DFT results

periclase (MgO), Li_Mg-V_Mg associate, charge 0, spin 1/2, about C2v symmetry, nucleus: Mg with 6 O at 2.02 to 2.32 Å, 2.32 Å from the atom with the most spin, mean of 4 alike | HSE | ²⁵Mg quadrupolar coupling constant C_Q 8.93 MHz | η 0.25 | site spin magnetisation (Voronoi-cell integration) -0.001 electrons